Compound, Space group, System, Method, Longest Se–X distance (X = first-shell neighbor) [angstrom], ⟨ε⊥⟩ [%]
Ag2CdGeSeTe3, #8, -1% uniaxial strain along [100], r²SCAN, 2.721, 0.346